Computed values

Task: estimate the HSE06-D3(BJ) on r2SCAN+rVV10 geometries result for a bilayer of WSSe (S-W-Se from the bottom) on MoSSe (Se-Mo-S from the bottom) in AbA CaC stacking (sites lettered from the bottom, anions in capitals, strained to a common lattice) (remark: not checked against measurements; sensitive to the layer spacing, which this method didn't relax).
Answer: energy relative to AbA BcB stacking -1.67 meV per unit cell

Task: estimate the HSE06-D3(BJ) on r2SCAN+rVV10 geometries result for a parallel bilayer of MoS2 in AbA AbA stacking (at +2% biaxial strain, sites lettered from the bottom, anions in capitals) (remark: not checked against measurements; sensitive to the layer spacing, which this method didn't relax).
Answer: energy relative to AbA BcB stacking 121.03 meV per unit cell